Simulation summary

compound	space group	case	method	E_form [eV]
AlB2-type CrB2	-	neutral Cr vacancy defect, under chromium-rich conditions	r²SCAN	1.39
CuAsSe	Pbcn	neutral Cu vacancy defect, under copper-rich conditions, 8d position at fractional coordinates 0.17, 0.48, 0.31	r²SCAN	-0.11
B20 FeGe	P2_13	neutral Fe vacancy defect, under iron-rich conditions	r²SCAN	0.40
BaAl4O7	Pnma	neutral O vacancy, site 4c at 0.34 0.25 0.71, O-rich	r²SCAN	6.15